Calculated properties

Ba3SrPu2O9 (C2/m) by r²SCAN → NN Pu–O separation 2.06 Å, NN Sr–O separation 2.36 Å, NN Ba–O separation 2.74 Å